HISS + transition-state theory with r²SCAN prefactors gives hydrogen interstitial in low-density a-InGaZnO$_{4}$ with a density of 5.53 g cm⁻³ (mean value over the sites) (remark: a learned potential made the glass; not checked against measurements; leaves out hops that are too fast for the theory, which lowers the mean) a log10(k/s⁻¹) for the lowest-barrier proton transfer between O atoms at 400 °C, q = +1 of 7.5.